DFT results

formula & space group & case & theory & remark & result \\
\hline
monoclinic SmK$_{3}$As$_{2}$S$_{8}$(110) surface & C2/c & outermost layer half a layer of K, subsurface As & r2SCAN+rVV10 & 4f levels left out & height of occupied surface states above the valence-band maximum (VBM) 0.53 eV; directionally averaged tensile surface stress 0.2 N/m \\
Sr2MgGe2O7 & P-421m & (100) surface, ending in O over Sr & r2SCAN & - & height of occupied surface states above the valence-band maximum (VBM) 1.26 eV; directionally averaged tensile surface stress 0.8 N/m \\
orthorhombic KBaAsO$_4$(210) & Pnma, no. 62 & top layer O, then O & r2SCAN & - & height of occupied surface states above the valence-band maximum (VBM) 0.40 eV; directionally averaged tensile surface stress 0.2 N/m \\
CsVO2(SeO3) & P21 & (001) surface, ending in O over Se and O & r2SCAN & - & height of occupied surface states above the valence-band maximum (VBM) 0.41 eV; directionally averaged tensile surface stress 0.2 N/m \\
monoclinic SnSi$_2$O$_6$(11$\bar{1}$) & C2/c, no. 15 & top layer O, then Si & r2SCAN & - & height of occupied surface states above the valence-band maximum (VBM) 0.70 eV; directionally averaged tensile surface stress -0.9 N/m \\
monoclinic Mg$_2$ZrO$_4$(11$\bar{1}$) & C2/m, no. 12 & top layer O, then O and Mg & r2SCAN & - & height of occupied surface states above the valence-band maximum (VBM) 0.30 eV; E$_{CBM}$ − E$_{SS}$ (lowest unoccupied surface state) 0.11 eV; directionally averaged tensile surface stress 1.2 N/m \\
GeVO4 & I41md & (110) surface, ending in 2 O over GeV & r2SCAN+U & - & height of occupied surface states above the valence-band maximum (VBM) 0.66 eV; directionally averaged tensile surface stress 1.9 N/m \\
cubic Rb$_2$KFeF$_6$(111) & Fm$\bar{3}$m, no. 225 & top layer half a plane of K, then Rb & r2SCAN+U & - & height of occupied surface states above the valence-band maximum (VBM) 0.10 eV; directionally averaged tensile surface stress 0.5 N/m \\
tetragonal BiOSe(103) & I4/mmm, no. 139 & top layer OSe, then 2 Bi & r2SCAN & - & height of occupied surface states above the valence-band maximum (VBM) 0.21 eV; directionally averaged tensile surface stress 0.3 N/m \\
δ′-SrSiO$_3$(100) & P2$_1$/c, no. 14 & top layer O, then O and Si & r2SCAN & - & height of occupied surface states above the valence-band maximum (VBM) 0.52 eV; E$_{CBM}$ − E$_{SS}$ (lowest unoccupied surface state) 0.41 eV; directionally averaged tensile surface stress -0.4 N/m \\
Au2S & Pn-3m & (100) surface, ending in half a plane of Au over S & r2SCAN & - & height of occupied surface states above the valence-band maximum (VBM) 0.82 eV; E$_{CBM}$ − E$_{SS}$ (lowest unoccupied surface state) 0.57 eV; directionally averaged tensile surface stress -0.2 N/m \\
orthorhombic TlCdBr$_3$(102) & Pnma, no. 62 & top layer Tl, then Br & r2SCAN+rVV10 & - & height of occupied surface states above the valence-band maximum (VBM) 0.16 eV; E$_{CBM}$ − E$_{SS}$ (lowest unoccupied surface state) 0.29 eV; directionally averaged tensile surface stress 0.2 N/m \\